MACE-MPA-0 (machine-learned potential) predicts that Ba<sub>4</sub>PtSI<sub>2</sub> in P2/m has a compression modulus of 20 GPa.